InGaZnO4 in the amorphous phase, O atom (bonded to 2 In and 1 Ga; 3.71 Å from the defect) at an O vacancy holding two H (charge +2; as one H on metal and a hydroxyl; the missing O was bonded to 2 In, 1 Ga and 1 Zn; nearest metals In at 2.0 Å, Zn at 2.1 Å, Ga at 2.3 Å, In at 2.8 Å and Zn at 3.2 Å)
functional: LAK on r²SCAN geometries
remark: such values missed their lab check; a learned potential made the glass
quadrupole coupling C_Q of ¹⁷O: 5.01 MHz

a-SiO2 with F at an areal density of 4.1 × 10¹⁴ cm⁻², etch step (*O)2SiF2 + H2O(g) → (*O)SiF2(OH) + *OH (H2O breaking the Si-O back bond), reacting Si: initial d(Si-F) = 1.56, 1.58 Å, d(Si-O) = 1.60, 1.61 Å, 1.61 Å bond broken, 1.45 nm² supercell
functional: r²SCAN+rVV10
remark: one patch of a glass that a learned potential made; one site of one small amorphous model; the surface is metastable, as it has a lower form; charges from the smooth valence density
Bader charge of the reacting Si atom at the transition state: 3.27 e
Bader charge of the reacting H atom at the transition state: 0.68 e

rutile TiO2 with 2 Al for Ti and 1 O vacancy in 16 formula units, lowest arrangement found, (110) film at -1% biaxial strain, space group Fmm2, the ideal rutile cell's axes a ≤ b
functional: DFT-PBEsol
remark: the same calculation in r2SCAN+rVV10 missed its lab check; the rutile cell can't hold a distortion that may lower it; functionals disagree on how polar it is; for one orientation of the dopants; the cell is polar, so this may be a frozen ferroelectric's response; r2SCAN+rVV10 missed a lab check of how strain shifts anatase's soft mode; undoped rutile TiO2 comes out much too soft
soft-mode frequency along a: 91 cm-1
soft-mode frequency along b: 91 cm-1
soft-mode frequency along c: 50 cm-1
soft-mode share of the ionic permittivity along a: 0.33
soft-mode share of the ionic permittivity along b: 0.33
soft-mode share of the ionic permittivity along c: 0.69

Ru(0001)-(2×2) with 0.25 ML of O in hcp sites, O atom (bonded to H and C; donating an H bond to O) of intact adsorbed hexafluoroacetylacetone (enol), areal coverage of 0.99 per square nanometer
functional: PBEsol ΔSCF on r²SCAN+rVV10 geometries
remark: its lab check passed, but had no case like this
core-level O 1s binding energy (from the Fermi level, calibrated to one measured line): 532.94 eV

reactant complex of the gas-phase ligand exchange Cu(dmap)2 + BH3 → CuH(dmap) + BH2OCH(CH2N(CH3)2)(CH3), doublet; dmap: 1-dimethylamino-2-propoxide
functional: PBE0-D3(BJ)//ωB97X-D3(BJ)
remark: not checked against measurements
enthalpy at 298 K relative to the separated reactants: -158.6 kJ/mol

otherwise clean Si(001)-2×1, strained by −3.0% in its plane, reaction SiH2* → SiH* + H* (decomposition of an adsorbed fragment; the group's H moves to a surface Si atom that is two bonds from its site) bridging the two atoms of one dimer (Si and Si), 2.22 nm² cell
functional: RPBE//r²SCAN+rVV10
remark: not checked against measurements; the path was followed in a higher electronic state
reaction energy: 0.27 eV

monoclinic HfO2 (space group P2_1/c, no. 14), lithium interstitial, charge 0, spin 1/2, about C1 symmetry, nucleus: O with 4 Hf at 2.13 to 2.25 Å, 3.82 Å from the atom with the most spin
functional: r²SCAN on HSE06 geometries
remark: this charge is never the stable one
quadrupole coupling eQVzz/h of ¹⁷O: -0.72 MHz
net spin on the atom (in its Voronoi cell): 0.045 electrons

Mo(110) (clean surface), reaction C4H10O3P* → C4H9* + HO3P* at a full inhibitor layer of butylphosphonic acid (bound by BuPO3H2 → PC4H10O3* + ½ H2; 5.9 per nm²), 1.54 nm² supercell
functional: optB88-vdW//r²SCAN+rVV10
remark: r2SCAN+rVV10 missed its lab check on layers' densities and losses; a lower path may exist; a structure isn't fully relaxed; other bonds change too
activation barrier: 5.11 eV

a-Si3N4 with 4.3 NH2/nm² and 4.3 NH/nm², tetrakis(ethylmethylamido)hafnium adsorbed on a full inhibitor layer of acetylacetone (enol) (bound by Hacac + NH2* → C5H7O2* + NH3; 3.4 per nm²), 1.16 nm² supercell
functional: transition-state theory on optB88-vdW//r²SCAN+rVV10
remark: not checked against measurements; one patch of a glass that a learned potential made; the slab has a lower form; with estimated vibrations
log10 of the rate constant of molecular desorption in s⁻¹ (150 °C): 9.1
log10 of the rate constant of molecular desorption in s⁻¹ (250 °C): 11.6

NbAl3 (space group I4/mmm, no. 139), oxygen hopping between interstitial positions, highest saddle point along the three-dimensional migration path, O adjacent to 3 Al and 2 Nb
functional: DFT-r2SCAN
remark: rough, from a coarse k-mesh
relaxation volume: 10.5 Å³

W (space group Im-3m, no. 229), phosphorus hopping between interstitial positions
functional: r²SCAN + harmonic transition-state theory
remark: not checked against measurements; the barrier differs much at the rougher settings that chose the path; most of the impurity would be trapped at vacancies, so a measured diffusivity would be lower
log10 of the diffusivity in m²/s (100 °C): -12.6
log10 of the diffusivity in m²/s (400 °C): -10.3
log10 of the diffusivity in m²/s (800 °C): -9.2
activation energy of diffusion (Arrhenius slope at 400 °C): 0.39 eV
log10 of the diffusion prefactor D0 in m²/s (400 °C): -7.3